hybrid DFT (HSE06) run on Ge5SSeTe3 (Cm), +2% biaxial strain in the (001) plane, other dimensions held finished: computed energy band gap = 0.79 eV
CAM-B3LYP run on HgMg3Te4 (Amm2), +2% uniaxial strain along [001] finished: computed energy band gap = 4.26 eV
DFT (r2SCAN) run on InAl₆P₆As (R3m), on the lattice of GaAl6P6As finished: computed energy band gap = 1.34 eV
DFT (PBEsol) run on SrAlSn (P-6m2) finished: computed energy band gap = 0.00 eV
rev-vdW-DF2 run on BaSrPt₂Ge₆ (Amm2), -1.5% uniaxial strain along [001], other dimensions held finished: computed energy band gap = 0.00 eV
hybrid DFT (HSE06) run on CdMg₂S₂Se (R3m), at 2 GPa finished: computed energy band gap = 2.64 eV
HSEsol run on Ga5PAs3Sb (Imm2) finished: computed energy band gap = 1.06 eV
DFT-LDA run on IrNi₂InB (P4/mmm) finished: computed energy band gap = 0.00 eV
HSEsol run on Au2SbAsS4 (P1), -3% biaxial strain in the (010) plane, other dimensions held finished: computed energy band gap = 1.55 eV
r2SCANh run on Ca2STe (R3m) finished: computed energy band gap = 3.29 eV
hybrid DFT (HSE06) run on NbMoSi₄ (C2/m) finished: computed energy band gap = 0.00 eV
WC run on Ta₂SbAsO₁₀ (P-4) finished: computed energy band gap = 2.56 eV
DFT (PBEsol) run on Pt₅Ni (Amm2) finished: computed energy band gap = 0.00 eV
hybrid DFT (HSE06) run on PbI₂ (Pnma) finished: computed energy band gap = 3.01 eV [lab value: PbI2 (P-3m1): band gap 2.5 eV]
MN12-SX run on LaScCu2O4 (P-3m1) finished: computed energy band gap = 3.58 eV
DFT (r2SCAN) run on Ag₂ZnSiS₂Se₂ (Fmm2), on the lattice of Ag2ZnGeS2Se2 finished: computed energy band gap = 0.90 eV